- NaYF4 (space group R-3m), at 7.5 GPa: PBE0@PBE calculated E_g^dir 10.46 eV
- Zn₆SSe₄Te (space group P3m1): LDA (remark: doubtful: the gap is so narrow that the bands may be crossed or inverted) calculated E_g^dir 0.120 eV
- ZrNBr, sheet, +2% biaxial strain in its plane: optB88-vdW calculated E_g^dir 1.612 eV
- orthorhombic perovskite sodium tantalate (space group Pnma), at 8 GPa: HSE06@PBE calculated E_g^dir 4.834 eV; vs lab value: NaTaO3 (perovskite, Pnma) at ambient pressure: band gap 4.0 eV (powder, solid-state synthesis at 850 °C)
- Sc₃In₃AlN₇ (space group Cm), +2% biaxial strain in the (001) plane: PBEsol calculated E_g^dir 1.355 eV
- Zr₃GeO₈ (space group C2/m): HSE06@PBE calculated E_g^dir 3.886 eV
- ordered Ge₀.₅Sn₀.₅S (space group P4mm): PBE calculated E_g^dir 0.543 eV
- PbSrHf₂O₆ (space group Pmm2): HSE06@PBE calculated E_g^dir 4.740 eV